Calculated properties

compound, functional, remark, mass density [g/cm³], E-modulus [GPa], mean number of nearest neighbours, bond length (mean) [Å], energy of formation [eV atom⁻¹]
a-Si₄₅Te₁₉Se₃₆, r2SCAN+rVV10, a learned potential made the glass, 3.548, 24.8, 2.90, 2.377, -0.166